Calculated properties

Within RPBE, a lone Sb adatom at a step of Ag(100) whose edge runs along a close-packed row (remark: not checked against measurements) is found to have an adsorption energy at the step's foot, from the free atom (negative if bound) of -2.611 eV.
Within DFT-PBEsol, a single Pd atom adsorbed at an A-type, square-microfaceted step of Ru(0001) (remark: the same calculation in r2SCAN+rVV10 missed its lab check on metal adatoms) is found to have an adsorption energy at the step's foot, from the free atom (negative if bound) of -5.056 eV.
Within DFT-PBEsol, a single Co adatom at a close-packed step of Ir(100) (remark: the same calculation in r2SCAN+rVV10 missed its lab check on metal adatoms) is found to have an adsorption energy at the step's foot, from the free atom (negative if bound) of -5.906 eV.
a single Ag atom adsorbed at an A-type, square-microfaceted step of Os(0001) was studied in r2SCAN+rVV10 (remark: this method missed its lab check on metal adatoms), where its adsorption energy at the step's foot, from the free atom (negative if bound) equals -3.761 eV.